Computed values

compound; space group; theory; result
silver magnesium gallium telluride AgMg2GaTe4; I-42m, No. 121; r²SCAN+rVV10; "mass density 4.81 g/cm^3; cohesive energy of the solid 3.13 eV/atom"
Y2Ru3Ir intermetallic; R-3m, No. 166; r2SCAN meta-GGA; bulk modulus B 180 GPa